First-principles data

When a C atom (in C2H5Al; bonded to 3 H and Al) of the adsorbed product of the step O-AlMe2* + H → O-AlMe(CH2)* + H2 (earlier: AlMe3 monomer binds at O-H and loses Me as CH4) on α-cristobalite SiO2(101) with 4.9 Q³ silanols/nm² (surface coverage 0.61 nm⁻²) is calculated with HSE06 ΔSCF on r2SCAN+rVV10 geometries (remark: not checked against measurements; the product may have lower forms), the ΔBE(C 1s) vs. C bonded to 3 H and Al in AlMe3(g) is -0.27 eV.